At the LDA level, AgBi2Se3Cl [P21/m] shows a theoretical bandgap energy of 0.30 eV.